With HSE06-D3(BJ)//r2SCAN+rVV10, we obtain for the etch step (*O)2SiF2 + PF5(g) → (*O)SiF3 + *OPF4 (PF5 breaking the Si-O back bond; once the site has reacted with 1 HF) on OH-functionalized amorphous SiO2 at 4.1 OH/nm² (fourfold-coordinated Si, initially 1.57/1.58 Å from its F neighbors and 1.59/1.61 Å from its O neighbors, 1.59 Å bond dissociates, 1.45 nm² simulation cell) (remark: not checked against measurements; one patch of a glass that a learned potential made; one site of one small amorphous model; the surface is metastable, as it has a lower form) an adsorption energy of the pre-reaction complex (negative if exothermic) of -0.53 eV and a reaction energy from separated reactants to product of -0.56 eV.